* ZnLi, (111) slab, around 14 angstroms thick, outermost lithium swapped out for magnesium: GGA-PBEsol electron work function 3.16 eV
* RbCuTe (P4/nmm), under +1% of biaxial strain in the (001) plane: GGA-PBE computed largest energy gap near the Fermi level 0.522 eV, computed energy separation between the highest filled and lowest empty states 0.522 eV
* (0001)-oriented Te surface (#152), 6.0 Å thick layer: LDA computed band gap 0.53 eV [experiment: bulk Te (P3121): band gap = 0.34 eV (direct)]
* (110)-oriented Co₃Fe surface (#123), 3.5 Å thick layer: CHGNet 0.3.0 (machine-learned potential) γ_surf 1.60 J/m2
* Pt4GeSi3 (Pmc21), neutral Si vacancy (site 2 of 3), 32-atom cell, from the pure elements: GGA-PBEsol ΔEf 1.35 eV
* Co₂MgS₄ (#227), As_S center, 1 out of 16: GGA-PBEsol (remark: doubtful) total magnetic moment per cell 0.431 Bohr magnetons, largest atomic spin magnetic moment 0.085 Bohr magnetons
* NbTa₂N₃ (#174): r²SCAN average DOS within approximately ±0.4 eV of the Fermi level 0.110 states/eV per atom
* PbF₄ (#139), 2D sheet, thickness 1 layer: r²SCAN+D3(BJ) computed band gap 3.36 eV